{"compound": "parallel bilayer of MoSi2N4 with its upper layer shifted 5/12 of the cell's long diagonal from AbBcBbA AbBcBbA stacking", "system": "at +4% biaxial strain, sites lettered from the bottom, anions in capitals, AbBcBbA BcCaCcB is at 1/3", "method": "r2SCAN+rVV10", "remark": "not checked against measurements", "relative energy with respect to AbBcBbA BcCaCcB stacking [meV per unit cell]": 9.53, "d_int (distance between the layers' facing atomic planes) [Å]": 3.023, "electrostatic potential difference (vacuum above minus vacuum below) [mV]": 132.5}
{"compound": "O penetration into Pt(111)", "system": "initial state: most stable subsurface site down to 2.15 Å, final state: most stable site 2.15–4.3 Å deep, moving atom: the most weakly adsorbed of 7 O per cell (14.8 nm⁻²), others remain adsorbed", "method": "RPBE on rescaled rev-vdW-DF2 geometries", "remark": "not checked against measurements; a host atom moved far off its site; metastable, as a structure with a displaced host atom lies lower; the saddle leads to a state with a displaced host atom", "ZPE-uncorrected overall barrier [eV]": 1.61}